First-principles data

Compound & Space group & Case & Functional & Result \\
\hline
PdCd2In intermetallic & P63/mmc, #194 & - & G0W0 from r2SCAN & lifetime of electrons at 2 eV by G0W0 15.2 fs; inelastic mean free path of electrons at 2 eV by G0W0 14.7 nm; inelastic mean free path of electrons at 5 eV by G0W0 3.18 nm; lifetime of holes at 2 eV by G0W0 12.9 fs; inelastic mean free path of holes at 2 eV by G0W0 8.3 nm \\
Sc3Se2S2 & C2/m, #12 & - & G0W0 from r2SCAN & lifetime of electrons at 2 eV by G0W0 2.1 fs; inelastic mean free path of electrons at 2 eV by G0W0 0.3 nm; inelastic mean free path of electrons at 5 eV by G0W0 0.8 nm; lifetime of holes at 2 eV by G0W0 20.1 fs; inelastic mean free path of holes at 2 eV by G0W0 5.7 nm \\
MoSn2 intermetallic & P6222, #180 & - & G0W0 from r2SCAN & lifetime of electrons at 2 eV by G0W0 8.3 fs; inelastic mean free path of electrons at 2 eV by G0W0 1.77 nm; inelastic mean free path of electrons at 5 eV by G0W0 0.8 nm; lifetime of holes at 2 eV by G0W0 6.5 fs; inelastic mean free path of holes at 2 eV by G0W0 1.4 nm \\
MnP-type platinum silicide & - & - & G0W0 from r2SCAN & lifetime of electrons at 2 eV by G0W0 9.1 fs; inelastic mean free path of electrons at 2 eV by G0W0 6.5 nm; inelastic mean free path of electrons at 5 eV by G0W0 2.2 nm; lifetime of holes at 2 eV by G0W0 14.4 fs; inelastic mean free path of holes at 2 eV by G0W0 7.0 nm \\
TiMo3 & Immm & - & G0W0 from r2SCAN & lifetime of electrons at 2 eV by G0W0 12.2 fs; inelastic mean free path of electrons at 2 eV by G0W0 5.6 nm; inelastic mean free path of electrons at 5 eV by G0W0 1.1 nm; lifetime of holes at 2 eV by G0W0 6.4 fs; inelastic mean free path of holes at 2 eV by G0W0 1.8 nm \\
Sc3TiN4 (scandium titanium nitride) & Cmmm, #65 & - & G0W0 from r2SCAN & lifetime of electrons at 2 eV by G0W0 3.3 fs; inelastic mean free path of electrons at 2 eV by G0W0 1.1 nm; inelastic mean free path of electrons at 5 eV by G0W0 0.57 nm; lifetime of holes at 2 eV by G0W0 25.6 fs; inelastic mean free path of holes at 2 eV by G0W0 12.3 nm \\
L12 yttrium trialuminide & - & - & G0W0 from r2SCAN & lifetime of electrons at 2 eV by G0W0 12.8 fs; inelastic mean free path of electrons at 2 eV by G0W0 9.9 nm; inelastic mean free path of electrons at 5 eV by G0W0 2.0 nm; lifetime of holes at 2 eV by G0W0 11.8 fs; inelastic mean free path of holes at 2 eV by G0W0 7.7 nm \\
rock-salt hafnium carbide & Fm-3m, #225 & - & G0W0 from r2SCAN & lifetime of electrons at 2 eV by G0W0 16.7 fs; inelastic mean free path of electrons at 2 eV by G0W0 18.0 nm; inelastic mean free path of electrons at 5 eV by G0W0 4.13 nm; lifetime of holes at 2 eV by G0W0 14.4 fs; inelastic mean free path of holes at 2 eV by G0W0 8.2 nm \\
Rh3In2S2 shandite & - & - & G0W0 from r2SCAN & lifetime of electrons at 2 eV by G0W0 5.1 fs; inelastic mean free path of electrons at 2 eV by G0W0 2.3 nm; inelastic mean free path of electrons at 5 eV by G0W0 1.3 nm; lifetime of holes at 2 eV by G0W0 3.0 fs; inelastic mean free path of holes at 2 eV by G0W0 0.68 nm \\
Nb3B2 & P4/mbm & - & G0W0 from r2SCAN & lifetime of electrons at 2 eV by G0W0 17.0 fs; inelastic mean free path of electrons at 2 eV by G0W0 8.9 nm; inelastic mean free path of electrons at 5 eV by G0W0 0.9 nm; lifetime of holes at 2 eV by G0W0 9.7 fs; inelastic mean free path of holes at 2 eV by G0W0 2.6 nm \\
CoBe2 intermetallic & I4/mmm, #139 & - & G0W0 from r2SCAN & lifetime of electrons at 2 eV by G0W0 5.6 fs; inelastic mean free path of electrons at 2 eV by G0W0 4.2 nm; inelastic mean free path of electrons at 5 eV by G0W0 1.6 nm; lifetime of holes at 2 eV by G0W0 3.0 fs; inelastic mean free path of holes at 2 eV by G0W0 0.7 nm \\
Tb2Rh4Ga3 intermetallic & Cmce, #64 & start: r²SCAN & G0W0 from r2SCAN & lifetime of electrons at 2 eV by G0W0 7.9 fs; inelastic mean free path of electrons at 2 eV by G0W0 2.4 nm; lifetime of holes at 2 eV by G0W0 5.8 fs; inelastic mean free path of holes at 2 eV by G0W0 0.7 nm; inelastic mean free path of electrons at 5 eV by G0W0 0.6 nm \\
K5Bi2As2 & C2/m & - & G0W0 from r2SCAN & lifetime of electrons at 2 eV by G0W0 3.2 fs; inelastic mean free path of electrons at 2 eV by G0W0 0.98 nm; inelastic mean free path of electrons at 5 eV by G0W0 0.6 nm; lifetime of holes at 2 eV by G0W0 1.1 fs; inelastic mean free path of holes at 2 eV by G0W0 0.2 nm \\
MoRu2 intermetallic & C2/m, #12 & - & G0W0 from r2SCAN & lifetime of electrons at 2 eV by G0W0 7.0 fs; inelastic mean free path of electrons at 2 eV by G0W0 2.67 nm; inelastic mean free path of electrons at 5 eV by G0W0 1.7 nm; lifetime of holes at 2 eV by G0W0 6.4 fs; inelastic mean free path of holes at 2 eV by G0W0 1.8 nm \\
Sc2AsTe & R-3m & - & G0W0 from r2SCAN & lifetime of electrons at 2 eV by G0W0 2.13 fs; inelastic mean free path of electrons at 2 eV by G0W0 0.4 nm; inelastic mean free path of electrons at 5 eV by G0W0 0.8 nm; lifetime of holes at 2 eV by G0W0 14.2 fs; inelastic mean free path of holes at 2 eV by G0W0 7.2 nm \\
Nb3S2 (niobium sulfide) & I4/mmm, #139 & - & G0W0 from r2SCAN & lifetime of electrons at 2 eV by G0W0 5.1 fs; inelastic mean free path of electrons at 2 eV by G0W0 2.2 nm; inelastic mean free path of electrons at 5 eV by G0W0 0.6 nm; lifetime of holes at 2 eV by G0W0 7.5 fs; inelastic mean free path of holes at 2 eV by G0W0 2.56 nm \\